First-principles data

DD-PBE0 on HSE06 geometries run on corundum (Al2O3), (La_Al–Hf_Al) defect complex, charge +2, spin 1/2, about C1 symmetry, nucleus: O with 4 Al at 1.83 to 1.97 Å, 2.73 Å from the atom with the most spin finished: isotropic hyperfine interaction with the oxygen-17 nucleus = -4.58 MHz, A_dip(¹⁷O) (A∥ = A_iso + 2A_dip) = -4.48 MHz, ¹⁷O NQCC = 2.20 MHz, Voronoi spin population of the atom = 0.023 electrons
HSE06 run on monoclinic ZrO2 [P21/c], Mn on Zr's site, charge +2, spin 1/2, about C1 symmetry, nucleus: O with 1 Mn at 1.87 Å and 2 Zr at 2.10 Å, 1.87 Å from the atom with the most spin (remark: the ground state is unsure; may be spin-contaminated) finished: isotropic hyperfine interaction with the oxygen-17 nucleus = 2.75 MHz, A_dip(¹⁷O) (A∥ = A_iso + 2A_dip) = 14.2 MHz, ¹⁷O NQCC = -4.45 MHz, asymmetry of the EFG tensor = 0.26, Voronoi spin population of the atom = -0.031 electrons, PAW-sphere s spin population of the atom = -0.001 electrons
DD-PBE0 on HSE06 geometries run on anatase O2Ti [I41/amd, #141], point defect Cr_Ti, charge +1, spin 1/2, about Cs symmetry, nucleus: O with 2 Ti at 1.93 to 1.96 Å and 1 Cr at 1.98 Å, 1.98 Å from the atom with the most spin finished: isotropic hyperfine interaction with the oxygen-17 nucleus = 1.68 MHz, A_dip(¹⁷O) (A∥ = A_iso + 2A_dip) = 1.80 MHz, ¹⁷O NQCC = -2.96 MHz, Voronoi spin population of the atom = -0.010 electrons
PBEsol on HSE06 geometries run on HfZrO4 [Pc], Mg on Hf's site next to N on O's site, polar orthorhombic phase, Hf and Zr in alternate (001) planes, charge +2, spin 1/2, on the O site with 2 Hf and 1 Zr at a mean 2.11 Å, about C1 symmetry, nucleus: O with 1 N at 1.36 Å, 2 Zr at 2.25 to 2.40 Å and 1 Mg at 2.33 Å, 1.36 Å from the atom with the most spin finished: isotropic hyperfine interaction with the oxygen-17 nucleus = -9.84 MHz, A_dip(¹⁷O) (A∥ = A_iso + 2A_dip) = -24.2 MHz, ¹⁷O NQCC = -11.7 MHz, Voronoi spin population of the atom = 0.139 electrons
DD-PBE0 on HSE06 geometries run on hexagonal La2O3, point defect C_O, charge 0, spin 1, on the O site with 6 La at a mean 2.73 Å, about C2h symmetry, nucleus: O with 4 La at 2.37 to 2.43 Å, 3.14 Å from the atom with the most spin, mean of 4 alike finished: isotropic hyperfine interaction with the oxygen-17 nucleus = -2.10 MHz, A_dip(¹⁷O) (A∥ = A_iso + 2A_dip) = -1.55 MHz, ¹⁷O NQCC = -0.47 MHz, Voronoi spin population of the atom = 0.026 electrons
DD-PBE0 on HSE06 geometries run on antiferrodistortive O3SrTi, (Na_Sr–Na_Sr) defect complex, charge -1, spin 1/2, about C1 symmetry, nucleus: O with 2 Ti at 2.07 Å and 2 Sr at 2.75 to 2.79 Å, with the most spin (remark: this charge is never the stable one; some of the distortion may be the host's own) finished: isotropic hyperfine interaction with the oxygen-17 nucleus = -34.0 MHz, A_dip(¹⁷O) (A∥ = A_iso + 2A_dip) = -102 MHz, ¹⁷O NQCC = -11.8 MHz, Voronoi spin population of the atom = 0.682 electrons
DD-PBE0 on HSE06 geometries run on HfO2 [Pca21], Ti on Hf's site next to a vacancy of O, charge +1, spin 1/2, on the O site with 4 Hf at a mean 2.18 Å, about C1 symmetry, nucleus: O with 2 Hf at 2.05 to 2.09 Å and 1 Ti at 2.14 Å, 2.14 Å from the atom with the most spin (remark: the electron may be partly the host's own) finished: isotropic hyperfine interaction with the oxygen-17 nucleus = 1.50 MHz, A_dip(¹⁷O) (A∥ = A_iso + 2A_dip) = -2.46 MHz, ¹⁷O NQCC = 2.61 MHz, Voronoi spin population of the atom = 0.024 electrons
PBEsol on HSE06 geometries run on α-quartz O2Si [P3221, #154], (S_O–S_O) defect complex, charge +1, spin 1/2, about C2 symmetry, nucleus: O with 2 Si at 1.59 to 1.63 Å, 3.17 Å from the atom with the most spin, mean of 2 alike finished: isotropic hyperfine interaction with the oxygen-17 nucleus = -0.37 MHz, A_dip(¹⁷O) (A∥ = A_iso + 2A_dip) = -0.96 MHz, ¹⁷O NQCC = -5.11 MHz, Voronoi spin population of the atom = 0.005 electrons
r2SCAN on HSE06 geometries run on ZrSiO4 [I41/amd], La on Zr's site, charge 0, spin 1/2, about C1 symmetry, nucleus: O with 1 Si at 1.65 Å and 1 Zr at 2.11 Å, with the most spin (remark: the defect's images may have set the spin's place; in a test radical the isotropic part was over 25% off the all-electron value) finished: isotropic hyperfine interaction with the oxygen-17 nucleus = -77.9 MHz, A_dip(¹⁷O) (A∥ = A_iso + 2A_dip) = -80.3 MHz
PBEsol on HSE06 geometries run on zircon-type HfO4Si, (H_i–B_Si) defect complex, charge -1, spin 1/2, about C1 symmetry, nucleus: O with 1 B at 1.44 Å and 2 Hf at 2.12 to 2.26 Å, 1.44 Å from the atom with the most spin (remark: this charge is never the stable one) finished: isotropic hyperfine interaction with the oxygen-17 nucleus = -35.9 MHz, A_dip(¹⁷O) (A∥ = A_iso + 2A_dip) = -5.83 MHz, ¹⁷O NQCC = -3.96 MHz, Voronoi spin population of the atom = 0.043 electrons
HSE06 run on β-Ga2O3 [C2/m, #12], (N_O–Li_Ga) defect complex, charge +1, spin 1, on the Ga site with 4 O at a mean 1.84 Å and the O site with 3 Ga at a mean 1.91 Å, about C1 symmetry, nucleus: O with 3 Ga at 1.84 to 1.92 Å, 2.61 Å from the atom with the most spin finished: isotropic hyperfine interaction with the oxygen-17 nucleus = -8.03 MHz, A_dip(¹⁷O) (A∥ = A_iso + 2A_dip) = -2.29 MHz, ¹⁷O NQCC = 7.08 MHz, asymmetry of the EFG tensor = 0.13, Voronoi spin population of the atom = 0.027 electrons, PAW-sphere s spin population of the atom = 0.002 electrons
PBEsol on HSE06 geometries run on InGaZnO4 [P2/m], Mg on Zn's site next to W on In's site, Ga and Zn ordered in rows, charge +1, spin 1, on the In site with 6 O at a mean 2.19 Å, about C1 symmetry, nucleus: O with 1 W at 2.02 Å, 1 Mg at 2.05 Å and 2 In at 2.20 to 2.26 Å, 2.02 Å from the atom with the most spin (remark: sensitive to the k-mesh) finished: isotropic hyperfine interaction with the oxygen-17 nucleus = -6.08 MHz, A_dip(¹⁷O) (A∥ = A_iso + 2A_dip) = -2.20 MHz, ¹⁷O NQCC = 1.67 MHz, Voronoi spin population of the atom = 0.046 electrons
r2SCAN on HSE06 geometries run on B4 zinc oxide, Tc at the Zn position, charge +3, spin 1, about C3v symmetry, nucleus: O with 4 Zn at 1.90 to 2.00 Å, 4.36 Å from the atom with the most spin, mean of 6 alike (remark: in a test radical the isotropic part was over 25% off the all-electron value) finished: isotropic hyperfine interaction with the oxygen-17 nucleus = -1.10 MHz, A_dip(¹⁷O) (A∥ = A_iso + 2A_dip) = -0.40 MHz
DD-PBE0 on HSE06 geometries run on argutite (GeO2), point defect Zn_Ge, charge -1, spin 1/2, about D2h symmetry, nucleus: O with 3 Ge at 1.87 to 1.91 Å, 4.43 Å from the atom with the most spin, mean of 8 alike finished: isotropic hyperfine interaction with the oxygen-17 nucleus = -1.43 MHz, A_dip(¹⁷O) (A∥ = A_iso + 2A_dip) = -2.38 MHz, ¹⁷O NQCC = 7.89 MHz, Voronoi spin population of the atom = 0.012 electrons
PBEsol on HSE06 geometries run on bixbyite In2O3 [Ia-3], N on O's site next to Sn on In's site, charge +1, spin 1/2, on the In site with 6 O at a mean 2.18 Å, about C1 symmetry, nucleus: O with 4 In at 2.16 to 2.23 Å, 2.81 Å from the atom with the most spin finished: isotropic hyperfine interaction with the oxygen-17 nucleus = -8.18 MHz, A_dip(¹⁷O) (A∥ = A_iso + 2A_dip) = -12.3 MHz, ¹⁷O NQCC = 0.64 MHz, Voronoi spin population of the atom = 0.075 electrons
PBEsol on HSE06 geometries run on C-type O3Y2, (Ca_Y–Ca_Y) defect complex, charge -1, spin 1/2, on the Y site with 6 O at a mean 2.28 Å and the Y site with 6 O at a mean 2.28 Å, about C1 symmetry, nucleus: O with 4 Y at 2.25 to 2.37 Å, 2.89 Å from the atom with the most spin (remark: this charge is never the stable one) finished: isotropic hyperfine interaction with the oxygen-17 nucleus = -7.97 MHz, A_dip(¹⁷O) (A∥ = A_iso + 2A_dip) = -15.0 MHz, ¹⁷O NQCC = 1.34 MHz, Voronoi spin population of the atom = 0.097 electrons
HSE06 run on magnesium oxide (MgO), point defect Nb_Mg, charge +2, spin 1/2, about D4h symmetry, nucleus: O with 1 Nb at 2.00 Å and 5 Mg at 2.18 to 2.27 Å, 2.0 Å from the atom with the most spin, mean of 2 alike finished: isotropic hyperfine interaction with the oxygen-17 nucleus = 2.00 MHz, A_dip(¹⁷O) (A∥ = A_iso + 2A_dip) = -0.86 MHz, ¹⁷O NQCC = 0.49 MHz, asymmetry of the EFG tensor = 0.00, Voronoi spin population of the atom = -0.004 electrons, integrated p spin density inside the atomic PAW sphere = -0.012 electrons